First-principles data

NbFeP in Pnma, (010) surface, 7.1 Å film / PBEsol / work function φ: 4.42 eV
Ti2Ru3Ga in P-3m1, (10-10) surface, 3.7 Å film / HSE06 / work function φ: 4.19 eV